Calculated properties

## low-cristobalite SiO$_{2}$(101) (single-silanol coverage: 4.9 nm⁻²), band of the C-C stretch of CH bonded to two C and Hf (mixed with the bend of CH bonded to two C and Hf; C-C stretch of CH3 bonded to C; the highest in wavenumber of 3 such; 2 modes per cell) at the reacting site after the step O-H* + Hf(MeCp)2Me(OMe) → O-Hf(MeCp)2(OMe)* + CH4, supercell cross-section 1.6 nm²
r2SCAN+rVV10 results
remark: the product may have lower forms
average length of the bonds undergoing the stretching vibration: 1.415 Å
Cartesian harmonic force constant k coupling the two atoms along their bond: 28.6 eV/Å²
band composition (share of the assigned motion): 44 %